Calculated properties

| compound | space group | case | theory | surface formation energy [J/m²] |
|---|---|---|---|---|
| (001) Ba2GaGeN surface | P21/m, No. 11 | terminated by Ba over Ge | r2SCAN+rVV10 | 0.66 |